Q: What does DFT-r2SCAN give for Ca$_2$Ni$_{12}$P$_7$ (P$\bar{6}$, no. 174)?
A: The absorption of a small sphere in water (400 to 700 nm) is 21 μm²/μm³ and the absorption of a small sphere in water (700 to 1350 nm) is 6.3 μm²/μm³.